Simulation summary

| Crystal | Space group | Case | Method | Remark | Result |
|---|---|---|---|---|---|
| trigonal ordered Ta0.5Nb0.5N | P-3m1, #164 | under biaxial strain of -0.75% in the (11-20) plane | PBEsol | - | density of states within about 0.2 eV of the Fermi level 0.277 states/eV per atom; mean Fermi velocity 4.425 10⁵ m/s; energy relative to the unstrained cell 2.535 meV/atom; mean in-plane stress, positive in tension -4.842 GPa |
| 1T-vanadium ditelluride | P-3m1, #164 | under uniaxial strain of +1% in the [0001] direction, other dimensions fixed | rev-vdW-DF2 | - | density of states within about 0.2 eV of the Fermi level 0.739 states/eV per atom; mean Fermi velocity 2.818 10⁵ m/s; spin polarisation near the Fermi level 7.29 %; largest spin moment on one atom 0.807 μB; magnetocrystalline anisotropy per volume (positive for an easy axis) -1.340 MJ/m³; orbital moment of the most magnetic element -0.011 μB |
| tetragonal HfZrPt2Pd4 | P4/mmm, #123 | under biaxial strain of -0.8% in the (110) plane | r2SCAN | doubtful: the average over energy may be far from the value at the Fermi level itself, and can even change the other way | density of states within about 0.2 eV of the Fermi level 0.237 states/eV per atom |
| orthorhombic Ru2Ni | Cmcm, #63 | - | PBEsol | - | density of states within about 0.2 eV of the Fermi level 1.111 states/eV per atom; shear modulus (Hill average) 151.4 GPa; Young's modulus (Hill average) 389.2 GPa; Poisson's ratio (Hill average) 0.285; longitudinal speed of sound in a polycrystal 6.590 km/s; transverse speed of sound in a polycrystal 3.612 km/s |